Computed values

Compound, Symmetry, System, Method, Remark, Electron band mass [m₀], lab value
LaYAl2O6, R32, +1.2% uniaxial strain along [11-20], r2SCAN+D3(BJ), "doubtful: the cells may differ in a second way, such as a distortion that only some of them made, so their differences needn't come from the stated change", 0.95, -
cubic H3Mg3P, Pm-3m, -, DFT-LDA, -, 0.27, -
monoclinic Sb4Si2Sr3, C2/c, -, DFT (PBEsol), doubtful, 0.46, -
Cu4ICl3, P-43m, -1% biaxial strain in the (111) plane, optB88-vdW, -, 0.20, -
beta-quartz O2Si, -, -, DFT-LDA, -, 0.53, "O2Si (amorphous): electron mass = 0.5 m_e (film, tunnelling effective mass, thermally grown thin oxide, Fowler-Nordheim tunnelling)"
tetragonal NbO4Y, P-4m2, -, RPBE, doubtful, 0.60, -
rhombohedral Li7O6Ta, R3, "ε_[0001] = +1.5%, uniaxial", DFT-LDA, doubtful, 2.23, -
orthorhombic MgO3Sn, Pnma, -, r2SCAN meta-GGA, -, 0.31, -
Zn8S2Se3Te3, Pm, -3% biaxial strain in the (001) plane, GLLB-SC, -, 0.13, -
NaNbO2S, P4/mmm, at 15 GPa, SCAN, -, 0.25, -
rhombohedral ordered Lu2CTe0.5Se0.5, R3m, -, r2SCAN+D3(BJ), -, 0.39, -
monoclinic Cl4Zr, P2/c, -, PBE+D3(BJ), doubtful, 3.27, -
hexagonal GaN6Y5, P-6m2, -, AM05, -, 0.36, -
HfGe2SiO8, Pmmm, at 7.5 GPa, mBJ, -, 0.47, -
tetragonal Hf2O6SrZn, P4/mmm, -, DFT (PBEsol), -, 0.28, -
tetragonal ordered PbHf0.5Zr0.5O3, P4/mmm, -, DFT (PBE), doubtful, 0.28, -